* tetragonal ZrNbMo2Cr4C4 (I4mm): HISS density of states within about 0.4 eV of the Fermi energy 0.427 states/eV per atom
* monoclinic Ru4Ag2CuNi5 (Cm), Cm chemical order, 33% hetero-pairs: HSE06 hybrid DFT (remark: doubtful: the run may have ended in a false, metastable or unconverged electronic or spin state) density of states within about 0.4 eV of the Fermi energy 0.344 states/eV per atom, degree of spin polarisation around EF -36.27 %